[r2SCAN meta-GGA] barium boride (Ba3B2) (space group I4/mmm) (remark: the magnetic order is undecided): net magnetization = 0.03 μ_B/atom
[r2SCAN meta-GGA] Y4Co19Ir (space group Immm): net magnetization = 1.31 μ_B/atom
[r²SCAN+rVV10] lanthanum iron telluride (La2FeTe4) (space group P21/m) (remark: the magnetic order is undecided): net magnetization = 0.42 μ_B/atom
[r²SCAN+U] beryllium aluminum titanium oxide (BeAl2TiO6) (space group Pnma): net magnetization = 0.00 μ_B/atom